Computed values

When the (001) surface of CaMg4Pd2 (space group P42/mnm) (4.4 Å film) is calculated with GGA-PBEsol, the work function φ is 3.40 eV.

When marcasite-type osmium ditelluride(1 0 0) surface (15.8 Å thick film) is calculated with GGA-PBEsol, the work function φ is 4.64 eV.

We ran DFT-LDA on Mg2NbPd3(1 1 0) surface (space group No. 123) (6.2 Å thick film) and found that its work function φ is 4.34 eV.

We ran r2SCAN+SOC on ordered Hf0.5Zr2.5In2(1 1 0) surface (space group No. 123) (6.6 Å thick film) and found that its work function φ is 3.88 eV.

When AuAg2Sn(1 0 0) surface (space group No. 119) (8.6 Å thick film) is calculated with r²SCAN, the work function φ is 4.37 eV.

We ran HSE on Ir8Pt(1 0 1) surface (space group No. 139) (3.5 Å thick film) and found that its work function φ is 5.12 eV.

We ran r²SCAN on Sr3Pd2Ge4(1 1 0) surface (space group No. 12) (7.8 Å thick film) and found that its work function φ is 3.37 eV.

We ran r²SCAN on the (110) surface of Ru3PtGeSi3 (space group P4mm) (10.6 Å film) and found that its work function φ is 4.85 eV.